| Crystal | Case | Functional | Remark | Result |
|---|---|---|---|---|
| gaseous SnH(OH)2⁺ | singlet, cation of: hydridodihydroxotin | ωB97X-D3(BJ) | - | ZPE 0.920 eV; lowest vibrational frequency in the harmonic approximation 170 1/cm; maximum harmonic wavenumber ν̃_max 3834 1/cm |
| gaseous Rh(O2CH)3⁺ | doublet, cation of: tris(formato)rhodium | ωB97X-D3(BJ) | - | ZPE 2.038 eV |
| gaseous MnO(OH)2⁺ | triplet, cation of: dihydroxooxomanganese | ωB97X-D3(BJ) | a ground state's spin is unsure | ZPE 0.786 eV; lowest vibrational frequency in the harmonic approximation 69 1/cm; maximum harmonic wavenumber ν̃_max 3757 1/cm |
| gaseous Si(OH)(OEt)2⁺ | singlet, cation of: diethoxo(hydroxo)silicon | ωB97X-D3(BJ) | - | ZPE 4.320 eV |
| gaseous TiCl3(OPh) | name: trichloro(phenoxo)titanium | ωB97X-D3(BJ) | - | ZPE 2.728 eV |
| gaseous Sn(SH)4⁻ | doublet, anion of: tetrakis(sulfanyl)tin | ωB97X-D3(BJ) | - | ZPE 0.982 eV |
| gaseous InO(OH)⁺ | doublet, cation of: hydroxooxoindium | ωB97X-D3(BJ) | - | ZPE 0.396 eV |
| gaseous SnF2(NH2) | name: amidodifluorotin | ωB97X-D3(BJ) | - | ZPE 0.780 eV; lowest vibrational frequency in the harmonic approximation 98 1/cm; maximum harmonic wavenumber ν̃_max 3622 1/cm |
| gaseous CoMe(CO)⁻ | doublet, anion of: carbonyl(methyl)cobalt | ωB97X-D3(BJ) | - | ZPE 1.117 eV; lowest vibrational frequency in the harmonic approximation 12 1/cm; maximum harmonic wavenumber ν̃_max 3028 1/cm |
| gaseous As(CF3)3 | name: tris(trifluoromethyl)arsine | ωB97X-D3(BJ) | - | ZPE 1.185 eV |
| gaseous Fe(OH)(Me-amd)⁻ | quartet, rearranged, anion of: (N,N'-dimethylacetamidinato)(hydroxo)iron | ωB97X-D3(BJ) | - | ZPE 3.866 eV |
| gaseous ZrFCl | name: chlorofluorozirconium | ωB97X-D3(BJ) | - | ZPE 0.069 eV |